{"formula": "CaMgSi2O6 glass", "case": "reaction Si-O + HF → Si-F + H-O of one molecule with one Si-O bond, at one 1.6 Å bond picked as typical, with the attacked Si bonded to 4 O, and the leaving O to 1 Si, 1 Mg and 1 Ca at angles of 118° and 144° to the bond, in the product", "xc": "r²SCAN+rVV10", "remark": "a learned potential made the glass; other bonds change too; the molecule splits at another bond first", "net Bader charge of the silicon atom under attack [e]": 3.24, "Bader charge of the leaving oxygen [e]": -1.43, "AIM charge on the fluorine atom from the reactant molecule [e]": -0.89, "q_Bader(transferred H) [e]": 0.61}
{"formula": "gaseous GeCl2(OH)2", "case": "name: dichlorodihydroxygermane", "xc": "binary-encounter-Bethe (BEB) theory on G0W0 levels//ωB97X-D3(BJ)", "remark": "this method missed its lab check", "maximum total ionisation cross section by electron impact [Å²]": 13.0}
{"formula": "amorphous In-Ga-O with In:Ga = 1:2", "case": "O atom (bonded to 3 Ga; 3.96 Å from the defect) at interstitial H (charge -1; as a hydroxyl; nearest metals Ga at 2.4 Å, Ga at 2.4 Å, Ga at 2.5 Å, Ga at 2.7 Å and In at 2.9 Å)", "xc": "r2SCAN", "remark": "such values missed their lab check; a learned potential made the glass; metals trap two of the electrons, and in HSE06 such forms are almost never as stable as charge +1; includes a lasting rearrangement of the glass", "C_Q(¹⁷O) [MHz]": 6.40, "electric-field-gradient (EFG) asymmetry η": 0.16}
{"formula": "surface reaction N2H4(ads) → 2 NH2(ads) on Ru(10-15) with 1.8 preadsorbed Cp ligands per nm²", "case": "cell cross-section 1.69 nm^2", "xc": "harmonic transition-state theory on RPBE//rev-vdW-DF2", "log10 of the forward rate constant in s⁻¹ at 200 °C": 12.0, "log10 of the forward rate constant in s⁻¹ at 300 °C": 12.2, "log10 of the forward rate constant in s⁻¹ at 400 °C": 12.4, "log10 of the reverse rate coefficient in s⁻¹ per surface site at 300 °C, for unit coverages of the reacting species": -11.3}